Simulation summary

Compound  Space group  Case  Theory  Result
Cu2CdZn3Ga2S8  P1  (011) slab  DFT (r2SCAN)  surface energy 0.4 J m⁻²
Sc2ZnS  R-3m  -  DFT (r2SCAN)  volume per atom 19 Å^3/atom
PrNi  Cmcm  -  r2SCAN, Reuss's bound at 300 K  B_R (300 K, r2SCAN) 53.0 GPa
TiVAl2  P4/mmm  -  DFT (r2SCAN)  K_0 114 GPa